Computed values

Task: estimate the r2SCAN on r2SCAN+rVV10 geometries result for a surface In atom (bonded to 4 O, and to 2 F of the adsorbate; 1.7 Å below the adsorbate-free surface's top heavy atom) beside reacted MoF6 (split into F5MoO (with O from the slab, on In) and F (on In)) on hydroxylated bixbyite In2O3(111), with 3.4 bridging OH per nm² (coverage 0.56 per nm²) (remark: other products may be lower).
Answer: ground-state Bader charge of In 1.99 e and In Bader charge (core-hole state, incl. hole charge) 2.44 e

Task: estimate the DD-PBE0 on HSE06 geometries result for Sn on Hf's site next to interstitial Cu in monoclinic HfO2 (P21/c) (charge +2, spin 1/2, about C1 symmetry, nucleus: Hf with 7 O at 2.05 to 2.21 Å, 2.96 Å from the atom with the most spin).
Answer: atomic spin population (Voronoi partitioning) -0.002 electrons

Q: What does ωB97M-V//ωB97X-D3(BJ) give for the gas-phase reaction SiH₂I₂ + CH₃SH → SiH₂ISCH₃ + HI (remark: this method missed its lab check on activation energies; part of the path wasn't followed, so the barrier may be higher)?
A: The enthalpy of activation at 298 K (singlet pathway, from separated reactants) is 68.8 kJ/mol.

Q: What does r²SCAN give for interstitial H atom in the vicinity of the a-La₂O₃/a-SiO₂ interface (host a-SiO₂, depth from interface 1: 4.2 Å, bonded neighbors: 1 O at q = +1, 1 Si at q = -1) (remark: one site in one model; a metastable level in HSE06; its depth differs with its charge; the same calculation in HSE06 missed its lab check)?
A: The thermodynamic transition level ε(0/-1) relative to the valence band maximum of amorphous La₂O₃ is 1.23 eV.

Task: estimate the BEEF-vdW on rescaled rev-vdW-DF2 geometries result for inward diffusion of F at the stepped Mo(321) surface (the most weakly bound atom of an adsorbed layer of 10.8 F atoms/nm² (6 per cell), with the others left on the surface, from its most stable site on the surface to that up to 2.15 Å deep) (remark: not checked against measurements; a lower route may have been missed).
Answer: overall ΔE‡ (no ZPE correction) 5.03 eV

Task: estimate the DD-PBE0 on HSE06 geometries result for the Be_Si-S_C associate in 4H-SiC (P6₃mc) (4H polytype, charge +1, spin 1/2, on the hexagonal site of Si and the quasi-cubic site of C, about C1 symmetry, nucleus: Si with 4 C at 1.87 to 1.89 Å, 1.87 Å from the atom with the most spin, the higher in isotropic coupling's size of 2 such).
Answer: atomic spin population (Voronoi partitioning) 0.004 electrons

Task: estimate the DFT-LDA result for a rock-salt CaO supercell with 8 of its 16 Ca atoms replaced by Sr (SG P1, 1 SQS cell, unstressed) (remark: not checked against measurements).
Answer: calculated Eg 3.16 eV

Task: estimate the binary-encounter-Bethe (BEB) theory on G0W0 levels//ωB97X-D3(BJ) result for gaseous MoO3 (name: molybdenum trioxide) (remark: not checked against measurements).
Answer: electron-impact ionisation rate coefficient for Maxwellian electrons at kT = 2 eV 1.2e-16 m³/s, electron-impact ionisation rate coefficient for Maxwellian electrons at kT = 3 eV 1.3e-15 m³/s, electron-impact ionisation rate coefficient for Maxwellian electrons at kT = 5 eV 9.6e-15 m³/s and electron-impact ionisation rate coefficient for Maxwellian electrons at kT = 10 eV 5.6e-14 m³/s

Task: estimate the r²SCAN result for a Ga atom (bonded to 4 O; to 5 O without the defect; 2.97 Å from the defect) at an O vacancy (charge 0; the missing O was bonded to 2 Ga and 1 Zn; nearest metals Ga at 1.5 Å, Zn at 1.8 Å, In at 2.5 Å, Ga at 3.0 Å and Zn at 3.2 Å) in amorphous multicomponent oxide with In, Ga and Zn cations in a mole ratio of 2:3:1 (remark: not checked against measurements; a learned potential made the glass; with the core hole its sign may differ).
Answer: initial-state Ga 1s core-level binding energy shift relative to the Ga average in the defect-free film 0.34 eV and initial-state Ga 1s core-level shift (CLS) from the same atom's binding energy in the pristine structure 0.13 eV

Task: estimate the ωB97X-D3(BJ) result for the reactant complex of the gas-phase abstraction Ti(N(CH3)2)2Cl2 + Cl → Ti(CH3NCH2)(N(CH3)2)Cl2 + HCl (in the doublet electronic state).
Answer: S − S(separated reactants) at 298 K and 1 bar -113.4 J/(mol K), Ti–Cl distance for the extra bond between the two reactants 2.29 Å, Mayer bond order (MBO) of the additional Ti–Cl bond linking the reactants 0.97, total Hirshfeld charge of the reactant 1 fragment 0.23 e and integrated spin density on the atoms of reactant 1 0.93

Q: What does ωB97M-V/SMD//B3LYP-D4 give for Si nitride Si-N bond cleavage by OH⁻ (Si(OH)₃-NHSiH₃ cluster, aqueous phase) (explicit solvation by 2 further H2O, 1 mol dm⁻³ etchant, associative mechanism as an alternative to the lowest route found) (remark: this method missed its lab check; ωB97M-V's Si-N barriers are far below those from measured etch rates)?
A: The overall free-energy barrier ΔG‡ (25 °C, largest climb from the reactants or any earlier minimum) is 60.2 kJ/mol.

Q: What does DD-PBE0 on HSE06 geometries give for interstitial Cl in diamond cubic Si (Fd-3m) (charge 0, spin 1/2, about C2 symmetry, nucleus: Si with 4 Si at 2.36 Å, 5.04 Å from the atom with the most spin, mean of 2 alike) (remark: the cell is far too small for this state; sensitive to the k-mesh; rough, as it's sensitive to the k-mesh; the isotropic part lacks core polarization)?
A: The ²⁹Si isotropic hyperfine coupling constant is -14.0 MHz and the anisotropic ²⁹Si hyperfine constant b (A∥ = a + 2b) is -0.20 MHz.

Task: estimate the PBEsol on r2SCAN geometries result for Mg replacing Re at the I2 fault, (0001) plane, in Re (P6₃/mmc) (remark: not checked against measurements).
Answer: E_seg at the site nearest the fault plane, negative for binding -0.165 eV

Q: What does GGA-PBEsol give for the Co solute atom at the (100) surface of Cu (Fm3̄m) (substitutional Co on a mid-terrace top-layer Cu site of unreconstructed vicinal (9 1̄ 1), 11.4 Å wide terraces, one Co every 7.6 Å along the [011] step direction)?
A: The Co magnetic moment is 1.6 μB.

Task: estimate the HISS result for missing O atom near the interface of amorphous HfO₂ with amorphous Al₂O₃ (5.5 Å from interface 1 on the amorphous HfO₂ side) (remark: one site in one model; a lower structure may be missing; the same calculation in HSE06 missed its lab check).
Answer: thermodynamic transition level ε(+2/0) relative to the valence band maximum of amorphous HfO₂ 5.04 eV

Task: estimate the r²SCAN result for Se-substituted GaSb (F-43m, 3.12% Se occupancy on the Sb site, 5.5×10²⁰ cm⁻³) (periodic impurity array (q = 0), undoped r2SCAN+rVV10 latt. params., w/o SOC) (remark: not checked against measurements; the Fermi level is uncertain; the sampled k-points may miss some valleys).
Answer: Fermi energy EF above the conduction-band minimum (CBM) 0.483 eV